Calculated properties

HfZrTa2Nb2V2C8 (R3m) by DFT (PBE) -> density of states within about 0.4 eV of the Fermi level 0.373 states/eV per atom
Hf₂ZrTa₃N₆ (No. 156) by r2SCAN+D3(BJ) -> density of states within about 0.4 eV of the Fermi level 0.286 states/eV per atom
BaSrRu2O6 (Amm2), Cl substituting for O (site 2 of 4), 1 in 18 by DFT-LDA -> density of states within about 0.4 eV of the Fermi level 0.653 states/eV per atom, largest spin moment on one atom 0.001 μB
Si₃C₂ (No. 160), boron at the carbon position (site 4 of 4), 25% B by GFN1-xTB (tight binding) -> density of states within about 0.4 eV of the Fermi level 0.175 states/eV per atom
ordered Ge₀.₂₅Si₁.₇₅C (No. 156), neutral missing silicon atom (site 6 of 7), 36-atom cell by r2SCAN+rVV10 -> density of states within about 0.4 eV of the Fermi level 0.133 states/eV per atom
KPbP (Imma) by r2SCAN meta-GGA (remark: doubtful) -> density of states within about 0.4 eV of the Fermi level 0.233 states/eV per atom
AuAgHg₂ (No. 25), under -1.5% of biaxial strain in the (001) plane (on the ordered crystal's own axes) by revTPSS -> density of states within about 0.4 eV of the Fermi level 0.297 states/eV per atom
Cr3Si-type Ti₃Hg by DFT (PBE) -> density of states within about 0.4 eV of the Fermi level 1.111 states/eV per atom
CoNiGe₂ (No. 31), (100) surface plane, 5.1 Å film by DFT (PBE) -> density of states within about 0.4 eV of the Fermi level 0.757 states/eV per atom
Mo (No. 229), substitutional manganese impurity, 1 in 32 by DFT (PBE) -> density of states within about 0.4 eV of the Fermi level 0.683 states/eV per atom, spin polarisation near the Fermi level 7.97 %, net spin moment of the cell 2.645 μB, largest spin moment on one atom 2.600 μB
CoPd₂Ni (No. 123), copper at the cobalt position, 25% Cu by DFT (PBE) -> density of states within about 0.4 eV of the Fermi level 1.292 states/eV per atom, spin polarisation near the Fermi level -67.28 %, net spin moment of the cell 11.88 μB, largest spin moment on one atom 2.124 μB
PdCrO₂ (No. 12) by DFT-LDA (remark: doubtful: the average over energy may be far from the value at the Fermi level itself, and can even change the other way) -> density of states within about 0.4 eV of the Fermi level 0.350 states/eV per atom